1. γ-InSe in R3m, -1% uniaxial strain along [1-100]: HSE06+D3 calculated E_gap 1.28 eV; vs expt.: unstrained InSe (γ, R3m): band gap = 1.25 eV (single crystal, 298 K, PL peak energy, exfoliated multilayer flake about 20 nm thick, photoluminescence)
2. CeIrAl4Ga2 in P4/mmm: DFT (r2SCAN) unit cell dimension a 4.221 Å, cell parameter along the c axis 8.201 Å, density 6.589 g/cc, mean nearest-neighbour distance 2.567 Å, shortest Al–neighbor distance in the first coordination shell 2.515 Å, largest Al–ligand distance in the first coordination shell 2.984 Å
3. strontium fluorosilicate (SrSiF6) in R-3, #148: SevenNet-0 (machine-learned potential) volume 16.1 Å3/atom
4. CaNiSi2 in P63/mmc, #194, -1% uniaxial strain along [0001]: rev-vdW-DF2 near-Fermi-level density of states (DOS, window half-width ≈ 0.2 eV) 0.313 states/eV per atom
5. carbon ditelluride (CTe2) in Pbcn, #60: GW (G₀W₀@r2SCAN) calculated smallest valence-to-conduction band gap at the same k-point 2.364 eV
6. TiMnSb in P4/nmm, #129, +3.38% shear strain between [001] and [100]: DFT (PBEsol) near-Fermi-level density of states (DOS, window half-width ≈ 0.2 eV) 0.576 states/eV per atom, E_strain 1.435 meV per atom, σ_shear 0.787 GPa
7. CdZn4Se3Te2 in Cm, #8: Stillinger-Weber (force field) bulk modulus K 68 GPa
8. Y4CoRhPd in P2/m, #10: DFT (r2SCAN) volume 22.3 Å3/atom
9. CoNi3Fe2 in P3m1, #156: MACE-MPA-0 (machine-learned potential) (remark: without LO-TO splitting) highest-frequency Γ mode without LO–TO splitting 271 cm^-1
10. MoAl5 in R32: HSEsol near-Fermi-level density of states (DOS, window half-width ≈ 0.2 eV) 0.249 states/eV per atom, Hill-averaged shear modulus G_H 99.34 GPa, Hill Young's modulus E_H 238.8 GPa, second-order elastic constant C11 240.0 GPa, second-order elastic constant C12 55.24 GPa, second-order elastic constant C13 80.68 GPa
11. Ni2In-type strontium fluoride, at 3 GPa: DFT (PBEsol) median of the energy distribution of optical transitions 13.33 eV
12. InGaSe2 in P42/m, #84: TASK 589 nm reflectivity 14.76 %, real refractive index (589 nm) 2.248, extinction coefficient k at 589 nm 0.000, real refractive index (193 nm) 1.674, extinction coefficient k at 193 nm 1.492
13. Ba6SSe3Te2 in C2/m, #12: DFT (PBEsol) volume 37.0 Å3/atom
14. Sr2InBi5 in I4/mmm, #139, started as I4/mmm: DFT (PBEsol) formation enthalpy -0.48 eV atom⁻¹
15. MgGa2SnN4 in Pmm2, #25: GLLB-SC conduction-band effective mass 0.17 mₑ
16. MoNi9As2 in P4/mmm, #123, +2.4% biaxial strain in the (110) plane: SevenNet-l3i5 (machine-learned potential) volume 11.8 Å3/atom